Q: What does PBEsol on r²SCAN+rVV10 geometries give for a free-standing (100) film of 6 cation layers cut from non-polar orthorhombic (Pbcn) ZrO2 (indexed on a 5.0 × 5.6 × 5.2 Å cell, at +1.5% biaxial strain, bare) (remark: not checked against measurements; the Pbcn crystal isn't quite a minimum)?
A: The surface energy (mean of both faces, relative to the equally strained crystal) is 1.74 J/m2, the energy relative to the bulk monoclinic (P21/c) phase without strain is 704.1 meV per cation and the magnitude of the difference between its faces' vacuum levels is 0.00 eV.